Calculations on the cesium sodium aluminum hydride Cs₂NaAlH₆ [No. 225] with r²SCAN + SOC yield a valence-band spin-splitting energy of 0.00 meV, a valence-band linear Rashba/Dresselhaus spin-splitting coefficient of 0.00 eV Å, a spin-orbit-induced spin splitting in the conduction band of 0.00 meV and a SOC-induced spin-splitting parameter α (conduction band) of 0.00 eV Å.
With r²SCAN+rVV10, we obtain for SrLaAgTe2Se [Cmcm] a dE_g/dP of -50.2 meV/GPa, a calculated V(dE_g/dV) of 2.21 eV, a calculated rate of change of the minimum vertical gap with the natural logarithm of volume of 1.30 eV and a bulk modulus B of 44.1 GPa.
With r²SCAN, we obtain for the Gd-Rh-In compound Gd₄RhIn [No. 216] a mean Bader charge on gadolinium atoms of 0.92 e, a mean Bader charge on rhodium atoms of -2.29 e and a mean Bader charge on indium atoms of -1.40 e.
With r²SCAN + SOC, we obtain for Y₅O₄F₇ [No. 5] a valence-band spin-splitting energy of 0.00 meV and a spin-orbit-induced spin splitting in the conduction band of 0.00 meV.
Calculations on the 99Ru Mössbauer spectrum of calcium ruthenium platinum germanide Ca₂RuPt₃Ge₄ [No. 115] with r²SCAN yield a Ru IS vs. Ru metal of -0.53 mm/s, a Ru Mössbauer quadrupole coupling constant e²qQ of -0.04 mm/s, a main component Vzz of the EFG tensor at Ru of -0.47 ×10²¹ V/m² and an EFG asymmetry (Ru) of 0.00.
With r²SCAN+U, we obtain for Na2SrVO(PO4)2 [Pnma] an effective mass of electrons along the crystallographic b axis of 8.1 m_e and an electron effective mass along the c axis of 44 m_e.
With r²SCAN, we obtain for Sc2SbSe [R-3m] an interband contribution to ε2 at 3 eV of 10 and an interband contribution to ε2 at 5 eV of 7.5.
Calculations on Fe₂VP₃O₁₂ [No. 15] with r²SCAN+U yield a main component Vzz of the EFG tensor at Fe of 2.55 ×10²¹ V/m², an EFG asymmetry (Fe) of 0.29, a main component Vzz of the EFG tensor at V of -7.90 ×10²¹ V/m², an EFG asymmetry (V) of 0.51, a magnitude of the V quadrupole coupling constant of 9.93 MHz and a position of the highest-frequency peak in the vanadium NQR spectrum of 2.07 MHz.